Calculated properties

* isolated neutral Ca–I atom pair, energy: CM frame, scattering: classical, potential: repulsive part, state: lowest found: scalar-relativistic CCSD(T) (remark: not checked against measurements) σm at 100 eV 5.15 Å², σm at 300 eV 3.00 Å², σm at 1000 eV 1.48 Å², σm at 3000 eV 0.730 Å²
* an isolated pair of neutral Kr and Te atoms, lowest electronic state found, classical scattering by the repulsive part of the potential, by centre-of-mass energy: scalar-relativistic MP2 (remark: not checked against measurements) σm at 100 eV 5.46 Å², σm at 300 eV 3.35 Å², σm at 1000 eV 1.83 Å², σm at 3000 eV 0.956 Å²
* isolated neutral O–Rh atom pair, energy: CM frame, scattering: classical, potential: repulsive part, state: lowest found: scalar-relativistic CCSD(T) (remark: not checked against measurements) σm at 100 eV 2.51 Å², σm at 300 eV 1.56 Å², σm at 1000 eV 0.816 Å²
* isolated neutral V–Sr atom pair, energy: CM frame, scattering: classical, potential: repulsive part, state: lowest found: scalar-relativistic ωB97M-V (remark: not checked against measurements) σm at 100 eV 4.03 Å², σm at 300 eV 2.47 Å², σm at 1000 eV 1.30 Å², σm at 3000 eV 0.639 Å²
* an isolated pair of neutral Te atoms, lowest electronic state found, classical scattering by the repulsive part of the potential, by centre-of-mass energy: scalar-relativistic r²SCAN (remark: not checked against measurements) σm at 100 eV 5.95 Å², σm at 300 eV 3.79 Å², σm at 1000 eV 2.14 Å², σm at 3000 eV 1.14 Å²
* isolated neutral N–Co atom pair, energy: CM frame, scattering: classical, potential: repulsive part, state: lowest found: scalar-relativistic MP2 (remark: not checked against measurements; far from CCSD(T), as second order isn't enough) σm at 100 eV 1.83 Å², σm at 300 eV 1.10 Å²
* isolated neutral He–In atom pair, energy: CM frame, scattering: classical, potential: repulsive part, state: lowest found: scalar-relativistic LDA (remark: not checked against measurements) σm at 100 eV 1.72 Å², σm at 300 eV 0.849 Å², σm at 1000 eV 0.351 Å², σm at 3000 eV 0.129 Å²
* isolated neutral Ne–Au atom pair, energy: CM frame, scattering: classical, potential: repulsive part, state: lowest found: scalar-relativistic ωB97M-V (remark: not checked against measurements) σm at 100 eV 3.55 Å², σm at 300 eV 2.15 Å², σm at 1000 eV 1.11 Å², σm at 3000 eV 0.549 Å²
* isolated neutral F–Ba atom pair, energy: CM frame, scattering: classical, potential: repulsive part, state: lowest found: scalar-relativistic MP2 (remark: not checked against measurements) σm at 100 eV 3.23 Å², σm at 300 eV 2.03 Å², σm at 1000 eV 1.01 Å², σm at 3000 eV 0.466 Å²
* isolated neutral B–Ga atom pair, energy: CM frame, scattering: classical, potential: repulsive part, state: lowest found: scalar-relativistic Hartree-Fock (remark: not checked against measurements) σm at 100 eV 2.04 Å², σm at 300 eV 1.08 Å², σm at 1000 eV 0.487 Å², σm at 3000 eV 0.193 Å²
* isolated neutral Ni–Te atom pair, energy: CM frame, scattering: classical, potential: repulsive part, state: lowest found: scalar-relativistic CCSD(T) (remark: not checked against measurements; less sure, as one determinant describes the pair poorly) σm at 100 eV 4.32 Å²
* an isolated pair of neutral O and Ba atoms, lowest electronic state found, classical scattering by the repulsive part of the potential, by centre-of-mass energy: scalar-relativistic CCSD(T) (remark: not checked against measurements) σm at 100 eV 3.12 Å², σm at 300 eV 1.94 Å², σm at 1000 eV 0.940 Å², σm at 3000 eV 0.431 Å²
* isolated neutral Ga–Y atom pair, energy: CM frame, scattering: classical, potential: repulsive part, state: lowest found: scalar-relativistic ωB97M-V (remark: not checked against measurements) σm at 100 eV 4.29 Å², σm at 300 eV 2.60 Å², σm at 1000 eV 1.42 Å², σm at 3000 eV 0.752 Å²
* an isolated pair of neutral V and Ge atoms, lowest electronic state found, classical scattering by the repulsive part of the potential, by centre-of-mass energy: scalar-relativistic LDA (remark: not checked against measurements) σm at 100 eV 3.61 Å², σm at 300 eV 2.21 Å², σm at 1000 eV 1.12 Å², σm at 3000 eV 0.572 Å²
* isolated neutral Li–Cs atom pair, energy: CM frame, scattering: classical, potential: repulsive part, state: lowest found: scalar-relativistic ωB97M-V (remark: not checked against measurements) σm at 100 eV 2.57 Å², σm at 300 eV 1.29 Å², σm at 1000 eV 0.529 Å², σm at 3000 eV 0.208 Å²
* isolated neutral Ne–Cr atom pair, energy: CM frame, scattering: classical, potential: repulsive part, state: lowest found: scalar-relativistic r²SCAN (remark: not checked against measurements) σm at 100 eV 2.59 Å², σm at 300 eV 1.37 Å², σm at 1000 eV 0.655 Å², σm at 3000 eV 0.290 Å²
* isolated neutral Br–Rh atom pair, energy: CM frame, scattering: classical, potential: repulsive part, state: lowest found: scalar-relativistic PBE0 (remark: not checked against measurements) σm at 100 eV 4.50 Å², σm at 300 eV 2.94 Å², σm at 1000 eV 1.62 Å², σm at 3000 eV 0.851 Å²
* isolated neutral Sr–La atom pair, energy: CM frame, scattering: classical, potential: repulsive part, state: lowest found: scalar-relativistic CCSD(T) (remark: not checked against measurements; a point of its curve is missing; less sure, as one determinant describes the pair poorly) σm at 3000 eV 1.01 Å²
* isolated neutral Br–Y atom pair, energy: CM frame, scattering: classical, potential: repulsive part, state: lowest found: scalar-relativistic CCSD(T) (remark: not checked against measurements; less sure, as one determinant describes the pair poorly) σm at 100 eV 4.96 Å², σm at 300 eV 2.97 Å², σm at 1000 eV 1.53 Å², σm at 3000 eV 0.809 Å²
* isolated neutral Tc–Hg atom pair, energy: CM frame, scattering: classical, potential: repulsive part, state: lowest found: scalar-relativistic MP2 (remark: not checked against measurements) σm at 100 eV 5.48 Å²
* isolated neutral H–Hg atom pair, energy: CM frame, scattering: classical, potential: repulsive part, state: lowest found: scalar-relativistic MP2 (remark: not checked against measurements) σm at 100 eV 1.22 Å², σm at 300 eV 0.612 Å², σm at 1000 eV 0.239 Å², σm at 3000 eV 0.0877 Å²
* isolated neutral Cd–Tl atom pair, energy: CM frame, scattering: classical, potential: repulsive part, state: lowest found: scalar-relativistic PBE0 (remark: not checked against measurements) σm at 100 eV 5.87 Å², σm at 300 eV 3.85 Å², σm at 1000 eV 2.21 Å², σm at 3000 eV 1.24 Å²
* isolated neutral Rh–Rh atom pair, energy: CM frame, scattering: classical, potential: repulsive part, state: lowest found: scalar-relativistic MP2 (remark: not checked against measurements; less sure, as one determinant describes the pair poorly; far from CCSD(T), as second order isn't enough) σm at 1000 eV 1.81 Å², σm at 3000 eV 0.994 Å²
* isolated neutral Ge–Sn atom pair, energy: CM frame, scattering: classical, potential: repulsive part, state: lowest found: scalar-relativistic ωB97M-V (remark: not checked against measurements) σm at 100 eV 4.50 Å², σm at 300 eV 2.92 Å², σm at 1000 eV 1.64 Å², σm at 3000 eV 0.856 Å²